Computed values

compound  symmetry  functional  electronic density of states near the Fermi level (within about 0.2 eV) [states/eV per atom]
TiNbB4  P6/mmm  LDA  0.232